DFT results

r2SCAN+U+rVV10 run on beta-titanium tribromide [P6_3/mcm], at 600 K finished: cubic anharmonic force as a percentage of the harmonic force at classical thermal displacements = 27, percent of heat-carrying phonon scattering due to four-phonon processes = 35, coherence contribution to lattice thermal conductivity in percent = 7
r2SCAN+SOC run on Ca3Ga2As4 [Pnnm], CB electrons (remark: The undoped crystal's own electrons and holes change the coefficient by 10 μV/K or more up to 10¹⁹ per cm³ at 900 K, and the second set's often at heavier doping and lower temperature too. Those values hang on the gap, and on giving electrons and holes the same relaxation time. r2SCAN usually makes a gap too narrow. HSE06 gives these bands a gap of 0.77 eV) finished: Seebeck coefficient α for a doping density of 1e+18/cm³ at 600 K = -500 uV/K, Seebeck coefficient α for a doping density of 1e+19/cm³ at 600 K = -327 uV/K, Seebeck coefficient α for a doping density of 1e+20/cm³ at 600 K = -179 uV/K, Seebeck coefficient α for a doping density of 1e+21/cm³ at 600 K = -33 uV/K
r2SCAN+SOC run on SrCaZr2O6 [Cmmm], hole carriers finished: Seebeck coefficient α for a doping density of 1e+18/cm³ at 600 K = 785 uV/K, Seebeck coefficient α for a doping density of 1e+19/cm³ at 600 K = 587 uV/K, Seebeck coefficient α for a doping density of 1e+20/cm³ at 600 K = 391 uV/K, Seebeck coefficient α for a doping density of 1e+21/cm³ at 600 K = 214 uV/K
r²SCAN run on Ca2Ta2O7 [C2/m] finished: formation energy per atom = -3.27 eV atom⁻¹
r²SCAN run on Ta6Zn7 [R-3m] finished: Δa/a (%) per 1% ΔV/V = 0.33, linear strain along c (%) per 1% increase in volume = 0.34
r²SCAN run on G-phase Hf6Co7Al16 finished: pressure coefficient dω/dp of the highest optical phonon = 4.5 cm-1/GPa, −∂ln ν/∂ln V for the topmost phonon mode = 1.56, minimum mode Grüneisen parameter γ_min (ω ≥ 50 cm-1) = 0.8, B0 = 143 GPa
r2SCAN+U+rVV10 run on vanadium(III) chloride [P-1] finished: rms displacement of V along the a axis at 298 K = 0.103 Å, u_rms(V) along b at 298 K = 0.103 Å, rms vibrational amplitude of vanadium in the c direction at 298 K = 0.125 Å, rms displacement of Cl along the a axis at 298 K = 0.126 Å, u_rms(Cl) along b at 298 K = 0.126 Å, rms vibrational amplitude of chlorine in the c direction at 298 K = 0.137 Å
r2SCAN+SOC run on tetragonal copper(I) sulfide, hole carriers (remark: The undoped crystal's own electrons and holes change the coefficient by 10 μV/K or more up to 10¹⁹ per cm³ at 900 K, and the second set's often at heavier doping and lower temperature too. Those values, of which some even have their sign reversed, hang on the gap, and on giving electrons and holes the same relaxation time. r2SCAN usually makes a gap too narrow. HSE06 gives these bands a gap of 1.73 eV) finished: Seebeck coefficient α for a doping density of 1e+18/cm³ at 900 K = -114 uV/K, Seebeck coefficient α for a doping density of 1e+19/cm³ at 900 K = 586 uV/K, Seebeck coefficient α for a doping density of 1e+20/cm³ at 900 K = 432 uV/K, Seebeck coefficient α for a doping density of 1e+21/cm³ at 900 K = 236 uV/K
HSE06+SOC run on La2AgP2O [C2/m], CB electrons finished: Seebeck coefficient α for a doping density of 1e+18/cm³ at 600 K = -481 uV/K, Seebeck coefficient α for a doping density of 1e+19/cm³ at 600 K = -354 uV/K, Seebeck coefficient α for a doping density of 1e+20/cm³ at 600 K = -170 uV/K, Seebeck coefficient α for a doping density of 1e+21/cm³ at 600 K = -46 uV/K
r²SCAN run on Ba2PrRuO6 [C2/m], at 300 K finished: ω at 50% κph accumulation = 90 cm^-1, ω at 90% κph accumulation = 332 cm^-1
HSE06+SOC run on ScTiSbO6 [P-31c], hole carriers finished: Seebeck coefficient α for a doping density of 1e+18/cm³ at 600 K = 822 uV/K, Seebeck coefficient α for a doping density of 1e+19/cm³ at 600 K = 624 uV/K, Seebeck coefficient α for a doping density of 1e+20/cm³ at 600 K = 426 uV/K, Seebeck coefficient α for a doping density of 1e+21/cm³ at 600 K = 234 uV/K
HSE06+SOC run on BaMg2Bi2 [P-3m1], CB electrons finished: Seebeck coefficient α for a doping density of 1e+18/cm³ at 900 K = -155 uV/K, Seebeck coefficient α for a doping density of 1e+19/cm³ at 900 K = -416 uV/K, Seebeck coefficient α for a doping density of 1e+20/cm³ at 900 K = -266 uV/K, Seebeck coefficient α for a doping density of 1e+21/cm³ at 900 K = -103 uV/K
r²SCAN run on ferroelectric orthorhombic hafnium oxide finished: strongest infrared line wavenumber = 392 cm^-1, IR intensity of the most intense mode = 556 km/mol, total IR intensity = 3104 km/mol, maximum polar LO phonon wavenumber = 789 cm^-1
r²SCAN run on sodium tetrafluoroaluminate [Cmcm] finished: theoretical electronic band gap = 7.74 eV
r²SCAN run on scheelite-type calcium selenate finished: average frequency weighted by the Ca partial VDOS = 197 cm^-1, average frequency weighted by the Se partial VDOS = 342 cm^-1, average frequency weighted by the O partial VDOS = 461 cm^-1
r²SCAN run on SrAlON [Pca2_1], at 600 K finished: median mean free path of heat carriers = 3.1 nm, median group velocity of heat-carrying phonons = 2.8 km/s, median heat-carrier lifetime = 1.4 ps
r²SCAN run on PtBe5 [F-43m] finished: phonon free energy at 50 K = 85 meV per atom, phonon free energy at 100 K = 84 meV per atom, phonon free energy at 200 K = 78 meV per atom, phonon free energy at 298 K = 67 meV per atom, phonon free energy at 600 K = 1 meV per atom, phonon free energy at 1000 K = -140 meV per atom
r²SCAN run on MgZn3S4 [P-43m] finished: mass-specific isochoric heat capacity at 298 K = 0.512 J/g·K
HSE06+SOC run on TaRuAs [F-43m], hole carriers finished: Seebeck coefficient α for a doping density of 1e+18/cm³ at 600 K = 690 uV/K, Seebeck coefficient α for a doping density of 1e+19/cm³ at 600 K = 493 uV/K, Seebeck coefficient α for a doping density of 1e+20/cm³ at 600 K = 299 uV/K, Seebeck coefficient α for a doping density of 1e+21/cm³ at 600 K = 132 uV/K
r2SCAN+SOC run on Cu2Al2TeSe3 [C2], CB electrons finished: maximum PF/τ at 300 K = 1.6 ×10¹⁰ W/(m K² s), maximum PF/τ at 600 K = 4.5 ×10¹⁰ W/(m K² s), maximum PF/τ at 900 K = 14 ×10¹⁰ W/(m K² s)
r2SCAN and HSE06 run on CuZn2TeO6 [P2_1/c] finished: ion-clamped dielectric constant = 4.18, ionic contribution to the dielectric constant = 10.8, refractive index n = 2.04, birefringence = 0.098, below-bandgap Fresnel reflectance = 0.118, electronic polarizability volume = 13.2 Å³ per formula unit
r2SCAN+rVV10 run on WMoSe4 [P-6m2], at 600 K finished: cubic anharmonic force as a percentage of the harmonic force at classical thermal displacements = 17, percent of heat-carrying phonon scattering due to four-phonon processes = 6, coherence contribution to lattice thermal conductivity in percent = 0.00
r2SCAN+SOC run on Ba2NBr [R-3m] (remark: The undoped crystal's own electrons and holes change the coefficient by 10 μV/K or more up to 10¹⁸ per cm³ at 900 K, and the second set's often at heavier doping and lower temperature too. Those values hang on the gap, and on giving electrons and holes the same relaxation time. r2SCAN usually makes a gap too narrow. HSE06 gives these bands a gap of 1.90 eV) finished: intrinsic thermopower at 900 K = -559 uV/K
r²SCAN run on lithium zinc antimonide [F-43m] finished: maximum longitudinal piezoelectric stress coefficient = 0.81 C m⁻², largest longitudinal piezoelectric charge coefficient = 10.8 pC/N, highest piezoelectric d constant for shear deformation = 18.7 pC/N, hydrostatic d coefficient magnitude = 0.0 pC/N, longitudinal piezoelectric g constant maximised over direction = 62.0 mV m/N, max. coupling kt² = 4.0 %
r2SCAN+SOC run on niobium(III) oxide [C2/c], hole carriers (remark: The undoped crystal's own electrons and holes change the coefficient by 10 μV/K or more up to 10²¹ per cm³ at 300 K, up to 10²¹ at 600 K and up to 10²¹ at 900 K, and the second set's often at heavier doping and lower temperature too. Those values, of which some even have their sign reversed, hang on the overlap, and on giving electrons and holes the same relaxation time. r2SCAN can close a real gap. HSE06 gives these bands no gap) finished: Seebeck coefficient α for a doping density of 1e+18/cm³ at 900 K = -1 uV/K, Seebeck coefficient α for a doping density of 1e+19/cm³ at 900 K = -1 uV/K, Seebeck coefficient α for a doping density of 1e+20/cm³ at 900 K = -1 uV/K, Seebeck coefficient α for a doping density of 1e+21/cm³ at 900 K = 3 uV/K
r²SCAN run on SrGe4O9 [P321], at 300 K finished: median vg of heat-carrying phonons along the direction of lowest κ = 1.2 km/s, τ_median of heat carriers along the axis of smallest κ = 3.5 ps
r²SCAN run on Ba2Cu2CoO2S2 [I4/mmm] finished: mass-specific isochoric heat capacity at 298 K = 0.370 J/g·K
r²SCAN run on TiSnO4 [Cmmm] (remark: has imaginary modes) finished: minimum phonon frequency (negative if imaginary) = -104 cm^-1, maximum phonon frequency = 810 cm^-1, highest longitudinal-optic mode frequency at the Brillouin zone centre = 805 cm^-1
r2SCAN+SOC run on Mg4TeSe2S [P-4m2], CB electrons finished: Seebeck coefficient α for a doping density of 1e+18/cm³ at 900 K = -464 uV/K, Seebeck coefficient α for a doping density of 1e+19/cm³ at 900 K = -271 uV/K, Seebeck coefficient α for a doping density of 1e+20/cm³ at 900 K = -123 uV/K
r²SCAN run on lithium strontium phosphate [P6_1] finished: E_hull = 13 meV per atom, crystal binding energy relative to isolated atoms = 5.52 eV atom⁻¹, density = 3.55 g/cm³
r²SCAN run on Ta3B2 [P4/mbm], at 300 K (remark: metallic, and in good metals electrons carry most of the heat; the lattice part leaves out scattering by electrons, so may be too high) finished: electronic thermal conductivity from the Wiedemann–Franz law at 300 K = 79 W/m-K, lattice thermal conductivity along the a axis = 140 W/m-K, lattice thermal conductivity κl in the b direction = 140 W/m-K, κph ∥ c = 220 W/m-K
r2SCAN+rVV10 run on Nb2NiSe2S4 [C2/m], at 300 K finished: lattice thermal conductivity = 16 W/m-K, isotopically pure κph = 17 W/m-K, lattice contribution to the thermal conductivity with 100 nm grains = 8.7 W/m-K, lattice thermal diffusivity = 8.8 mm²/s, CV = 1.87 MJ/(m³ K), heat-capacity-weighted anharmonic phonon linewidth as a percentage of frequency = 0.69